crystal; space group; case; theory; remark; mean electron effective mass [electron masses]; measured
AgLiSc2S4; Ima2, No. 46; -; DFT-r2SCAN; -; 0.71; -
CH3F; P21/c; at 2 GPa; HSE06+D3(BJ); doubtful: the cells may differ in a second way, such as a distortion that only some of them made, so their differences needn't come from the stated change; 0.99; -
Ga4TeS3; Pm, No. 6; P1 order with 39% unlike pairs; rev-vdW-DF2; -; 0.18; -
NiTl2Cl5; I4mm, No. 107; -; mBJ; -; 2.48; -
BaZrTi2O7; C2; -; optB88-vdW; -; 2.23; -
Ca2SiSe4; P21/m; on the lattice of Ca2SiS4; DFT-r2SCAN; -; 0.44; -
α-GeSe; Pnma, No. 62; -0.75% uniaxial strain along [010]; r²SCAN+rVV10; -; 0.25; -
NbTaK2O6; Imm2, No. 44; -; DFT-HSE06; -; 0.47; -
alpha-quartz SiO2; P3221; +4.5% shear strain between [0001] and [11-20]; DFT-r2SCAN; -; 0.50; SiO2 (amorphous): electron mass 0.5 m_e (film, tunnelling effective mass, thermally grown thin oxide, Fowler-Nordheim tunnelling)
Sn2Cd2SiO8; C2/m, No. 12; -; PBEsol+D3; -; 0.21; -
BaSrTi2O6; P4/mmm; -; DFT-r2SCAN; -; 0.62; -
Mg2HgZnSe3S; Cm; at 4.5 GPa; GLLB-SC; -; 0.19; -
InPd2Zr2As; I-42d, No. 122; -; DFT-PBEsol; doubtful; 0.49; -
C2H6Hg; P21/c, No. 14; at 2 GPa; r²SCAN+rVV10; -; 0.82; -
HgCd5S3Te3; Cm, No. 8; -0.8% biaxial strain in the (001) plane; LAK; -; 0.12; -
BiSb5S2Te7; Cm, No. 8; -; r²SCAN+D3(BJ); -; 0.21; -
AlB3P3As; Cm; -; HLE17; -; 0.38; -
CBrAs; R3m; -1% biaxial strain in the (0001) plane; HSE06+D3; -; 1.15; -
Pb4Sn2STe5; P3m1; -; optB88-vdW; doubtful; 0.12; -
IrKS2; P63/mmc, No. 194; -; DFT-PBEsol; -; 0.40; -
VS2H; R3m, No. 160; +3% uniaxial strain along [1-100]; r²SCAN+D3(BJ); doubtful; 1.14; -
AlInPAs; Pmm2, No. 25; at 1.5 GPa; GLLB-SC; -; 0.32; -
Sn2PtPdS6; Cm, No. 8; -; r²SCAN+rVV10; -; 0.46; -
alpha-nitrogen (N); -; at 1.5 GPa; rev-vdW-DF2; doubtful: the pseudopotential, basis or grid may have caused an error; 1.44; -